Simulation summary

We ran DFT-r2SCAN on U2N2BrCl (P4mm) and found that its enthalpy of formation is -1.94 eV/atom.
When HgSnF₆ (R3̄, No. 148) is calculated with rev-vdW-DF2, the enthalpy of formation is -2.13 eV/atom.
When Ca₅ZnO₆ (C2/m, No. 12) is calculated with DFT-r2SCAN, the enthalpy of formation is -2.90 eV/atom.
We ran DFT-r2SCAN on ReAl₁₂ (Im3̄, No. 204) and found that its enthalpy of formation is -0.14 eV/atom.
We ran DFT-r2SCAN on RbNa₂BO₃ (Pmmn, No. 59) and found that its enthalpy of formation is -2.14 eV/atom.
When ZnSb₂O₄ (P4₂/mbc, No. 135) is calculated with DFT-r2SCAN, the enthalpy of formation is -1.48 eV/atom.
We ran r2SCAN+rVV10 on BaBe2O3 (Fddd) and found that its enthalpy of formation is -2.93 eV/atom.
When TlPb₂O₂Cl₃ (C2/m, No. 12) is calculated with optB86b-vdW, the enthalpy of formation is -1.15 eV/atom.
When MgTi₂S₄ (P3m1, No. 156) is calculated with vdW-DF-cx, the enthalpy of formation is -1.40 eV/atom.
We ran DFT (LDA) on AlRh₅V₆O₂₄ (C2/m, No. 12) and found that its enthalpy of formation is -2.11 eV/atom.
When La₃Cu₄Ge₄ (Immm, No. 71) is calculated with DFT-PBEsol, the enthalpy of formation is -0.61 eV/atom.
We ran DFT-r2SCAN on Sc3AgN (Pm-3m) and found that its enthalpy of formation is -1.00 eV/atom.
We ran DFT-r2SCAN on Li₂BaCaH₆ (P4/mmm, No. 123) and found that its enthalpy of formation is -0.56 eV/atom.
When Ba₃SnO (Imma, No. 74) is calculated with r2SCAN+rVV10, the enthalpy of formation is -1.68 eV/atom.
When ScIr₃B (Pm3̄m, No. 221) is calculated with DFT-r2SCAN, the enthalpy of formation is -0.70 eV/atom.
When Zr₂TaNb (Immm, No. 71) is calculated with r2SCAN+rVV10, the enthalpy of formation is 0.17 eV/atom.
We ran DFT (LDA) on Al₂V₂Re₂O₁₅ (R3̄m, No. 166) and found that its enthalpy of formation is -2.43 eV/atom.
In experiments on Li2TiO3 (C2/c), the formation enthalpy is -1670.7 kJ/mol (298.15 K). We ran DFT-r2SCAN on β-Li₂TiO₃ and found that its enthalpy of formation is -2.87 eV/atom.
Experimentally, IrSi (Pnma) has a formation enthalpy of -134 kJ/mol (298 K). We ran DFT-PBE on IrSi (Cmcm, No. 63) and found that its enthalpy of formation is -0.21 eV/atom.
We ran DFT-r2SCAN on Ti₃N₂ (I4/mmm, No. 139) and found that its enthalpy of formation is -1.63 eV/atom.
We ran DFT-r2SCAN on YRhSi3 (I4mm) and found that its enthalpy of formation is -0.80 eV/atom.
When Pb₃ZnGe₅O₁₄ (P321, No. 150) is calculated with DFT-PBEsol, the enthalpy of formation is -1.56 eV/atom.
We ran DFT-r2SCAN on Na3NiH5 (Cmcm) and found that its enthalpy of formation is -0.25 eV/atom.
We ran DFT-r2SCAN on LaThB₂C₂ (P2/m, No. 10) and found that its enthalpy of formation is -0.50 eV/atom.
When ZrCu2P2 (P-3m1) is calculated with DFT-r2SCAN, the enthalpy of formation is -0.78 eV/atom.
We ran DFT-r2SCAN on LiGaO2 (I41/amd) and found that its enthalpy of formation is -2.16 eV/atom.
We ran DFT-r2SCAN on ZrBi (Cmcm) and found that its enthalpy of formation is -0.48 eV/atom.
Experiment gives Cs2S (Pnma) a formation enthalpy of -360 kJ/mol (298 K). We ran rev-vdW-DF2 on Cs2S (R-3m) and found that its enthalpy of formation is -1.08 eV/atom.
When InGa₂AlAs₄ (Pmn2₁, No. 31) is calculated with r2SCAN+rVV10, the enthalpy of formation is -0.45 eV/atom.
When ScZrO2Br2 (Pmm2) is calculated with HSE06+D3, the enthalpy of formation is -2.65 eV/atom.
When K2ThS3 (C2/m) is calculated with r2SCAN+rVV10, the enthalpy of formation is -1.99 eV/atom.
We ran DFT-r2SCAN on ErScIr₂ (Fm3̄m, No. 225) and found that its enthalpy of formation is -1.02 eV/atom.